First-principles data

Formula  Space group  Case  Theory  ⁶⁹Ga quadrupole coupling constant [MHz]  Spin density integrated over the atom's Voronoi cell [electrons]
beta-Ga2O3  C2/m  N on O's site next to Sn on Ga's site, charge +1, spin 1/2, on the Ga site with 6 O at a mean 2.00 Å and the O site with 3 Ga at a mean 1.87 Å, about Cs symmetry, nucleus: Ga with 6 O at 1.93 to 2.09 Å, 3.42 Å from the atom with the most spin  PBEsol on HSE06 geometries  9.36  -0.001
wurtzite GaN  P6_3mc  defect pair of manganese at the gallium position and cadmium at the gallium position, charge +1, spin 1, about Cs symmetry, nucleus: Ga with 4 N at 1.92 to 2.03 Å, 3.2 Å from the atom with the most spin, mean of 2 alike  r2SCAN on HSE06 geometries  24.6  0.009